First-principles data

DFT (LDA) run on HfTa2C3 (Immm), B substituting for C (site 1 of 2), under -1.5% of biaxial strain in the (001) plane ({110} on the underlying cubic axes), 1 in 15 finished: unit-cell parameter a = 3.104 Å, unit-cell edge length b = 4.395 Å, c-axis length = 9.578 Å, ⟨d_NN⟩ (dopant site, 6-fold coordination) = 2.238 Å, relative variation of the volume per atom = 0.293 %